Simulation summary

AgPbBiCl6 (P-31c) / r2SCAN+rVV10 / avg. Bader charge (Ag): 0.63 e / avg. Bader charge (Pb): 1.37 e / avg. Bader charge (Bi): 1.77 e / avg. Bader charge (Cl): -0.63 e
VMo2CoP4 (P-3m1) / r2SCAN meta-GGA / avg. Bader charge (V): 1.19 e / avg. Bader charge (Mo): 0.85 e / avg. Bader charge (Co): 0.20 e / avg. Bader charge (P): -0.77 e
Y2Ni4ZnGe3 (P-4m2) / r2SCAN meta-GGA / avg. Bader charge (Y): 1.76 e / avg. Bader charge (Ni): -0.53 e / avg. Bader charge (Zn): -0.01 e / avg. Bader charge (Ge): -0.47 e
Zn (zinc) (C2/m) / r2SCAN meta-GGA / avg. Bader charge (Zn): 0.00 e
Cr2MnPd9 (P4/mmm) / r2SCAN meta-GGA / avg. Bader charge (Cr): 1.02 e / avg. Bader charge (Mn): 0.99 e / avg. Bader charge (Pd): -0.34 e
CsLiMnTe2 (I-4m2) / r2SCAN+rVV10 / avg. Bader charge (Cs): 0.78 e / avg. Bader charge (Li): 0.87 e / avg. Bader charge (Mn): 0.90 e / avg. Bader charge (Te): -1.27 e
Ti6IrSn2 (P-62m) / r2SCAN meta-GGA / avg. Bader charge (Ti): 1.05 e / avg. Bader charge (Ir): -2.80 e / avg. Bader charge (Sn): -1.75 e
Ag6Se2F (C2/m) / r2SCAN meta-GGA / avg. Bader charge (Ag): 0.32 e / avg. Bader charge (Se): -0.58 e / avg. Bader charge (F): -0.77 e
CaBe13 (Fm-3c) / r2SCAN meta-GGA / avg. Bader charge (Ca): 1.33 e / avg. Bader charge (Be): -0.10 e
Ba4TeSeS2 (P2/m) / r2SCAN+rVV10 / avg. Bader charge (Ba): 1.44 e / avg. Bader charge (Te): -1.38 e / avg. Bader charge (Se): -1.44 e / avg. Bader charge (S): -1.47 e
BaSn2O3 (C2/m) / r2SCAN+rVV10 / avg. Bader charge (Ba): 1.60 e / avg. Bader charge (Sn): 1.22 e / avg. Bader charge (O): -1.35 e
ZrPd4In3 (P4/mmm) / r2SCAN meta-GGA / avg. Bader charge (Zr): 1.73 e / avg. Bader charge (Pd): -0.80 e / avg. Bader charge (In): 0.49 e
Ag8In2Ga (C2/m) / r2SCAN meta-GGA / avg. Bader charge (Ag): -0.12 e / avg. Bader charge (In): 0.36 e / avg. Bader charge (Ga): 0.24 e
NbV3(PO4)6 (P1) / r2SCAN+U / avg. Bader charge (Nb): 3.03 e / avg. Bader charge (V): 2.42 e / avg. Bader charge (P): 3.92 e / avg. Bader charge (O): -1.41 e
Zn2MnTaO6 (P1) / r2SCAN+U / avg. Bader charge (Zn): 1.36 e / avg. Bader charge (Mn): 1.88 e / avg. Bader charge (Ta): 3.02 e / avg. Bader charge (O): -1.27 e
C3H6N2O (I41/a) / r2SCAN+rVV10 / avg. Bader charge (C): 0.90 e / avg. Bader charge (H): 0.19 e / avg. Bader charge (O): -1.29 e / avg. Bader charge (N): -1.26 e